| Compound | Symmetry | Case | Functional | Remark | Surface energy [J/m²] |
|---|---|---|---|---|---|
| Ag2 Pt1(100) surface | P2/m | 13.8 Å thick layer | DFT (r2SCAN) | - | 1.1 |
| Mg5 Pt3(101) surface | I4/mcm | 9.4 Å thick layer | DFT-PBEsol | - | 1.1 |
| hexagonal TbH3O3 | P63/m | (0001) surface, 7.0 Å film | DFT (r2SCAN) | - | 0.5 |
| NaBaHgBi | F-43m | (110) surface, 14.1 Å film | mBEEF | doubtful: it includes the strain energy of another functional's geometry | 0.3 |
| As1 C2 Ga1 Ti4(11-20) surface | P-6m2 | 7.7 Å thick layer | GAM | doubtful: it includes the strain energy of another functional's geometry | 2.1 |
| Cu4 Pt1(110) surface | I4/mmm | 7.7 Å thick layer | r2SCAN+SOC | doubtful: it includes the strain energy of another functional's geometry | 1.8 |
| C40 tantalum disilicide(11-20) surface | - | 7.9 Å thick layer | DFT (LDA) | doubtful: it includes the strain energy of another functional's geometry | 2.7 |
| Cu2 Li1 P2 Yb1(10-10) surface | P-3m1 | 10.2 Å thick layer | hybrid DFT (HSE06) | doubtful: it includes the strain energy of another functional's geometry | 1.5 |
| F6 Ni1 Sr1(11-20) surface | R-3m | 3.6 Å thick layer | DFT (r2SCAN) | - | 0.3 |
| MgHfPt2Bi2 | I-42d | (110) surface, 6.8 Å film | DFT-PBEsol | - | 1.2 |
| In3 La3 Pt2 Rh1(10-10) surface | P-62m | 13.3 Å thick layer | MACE-MPA-0 (machine-learned potential) | - | 0.9 |
| Cl6 Hg1 Pd1 Tl2(010) surface | C2/m | 10.2 Å thick layer | DFT-PBEsol | - | 0.2 |
| HfWO4 | P4/nmm | (100) surface, 7.1 Å film | PET-OMat-S (machine-learned potential) | doubtful: the cells may differ in a second way, such as a distortion that only some of them made, so their differences needn't come from the stated change | 1.4 |
| Ge1 S1 Y1(101) surface | P4/nmm | 17.2 Å thick layer | PET-OMat-S (machine-learned potential) | - | 0.8 |
| Rb2H2Te | C2/c | (010) surface, 5.9 Å film | hybrid DFT (HSE06) | - | 0.2 |
| Co4 Fe1(101) surface | I4/m | 7.6 Å thick layer | WC | doubtful: it includes the strain energy of another functional's geometry | 3.2 |
| Sc5Ag4Zn | P4/mmm | (101) surface, 6.6 Å film | MACE-MPA-0 (machine-learned potential) | - | 1.3 |
| Cd2 Mg2 S1 Te3(010) surface | Cm | 11.1 Å thick layer | hybrid DFT (HSE06) | - | 0.3 |
| Y2Ni2Ga | Immm | (100) surface, 4.1 Å film | DFT (r2SCAN) | - | 1.4 |
| Ba1 Cd1 O1 Po1(11-20) surface | P63mc | 8.9 Å thick layer | r2SCAN+D4 | doubtful: it includes the strain energy of another functional's geometry | 0.4 |
| Mn3 Ni2(001) surface | P4/mmm | 7.6 Å thick layer | HSEsol | doubtful: it includes the strain energy of another functional's geometry | 3.3 |
| Hg1 Te2 Zn1(110) surface | I-42d | 6.7 Å thick layer | r2SCAN+rVV10 | - | 0.4 |
| Au1 Bi4 Pd1(001) surface | P21/c | 10.2 Å thick layer | DFT (r2SCAN) | - | 0.4 |
| Cd1 Mg1 S1 Se1(110) surface | P4/mmm | 8.2 Å thick layer | PBEsol+D3(BJ) | doubtful: it includes the strain energy of another functional's geometry | 0.8 |